| Crystal | Symmetry | Theory | Calculated band gap with spin-orbit coupling [eV] |
|---|---|---|---|
| Cu1 In4 Ir1 | P4/mmm | DFT (r2SCAN) | 0.00 |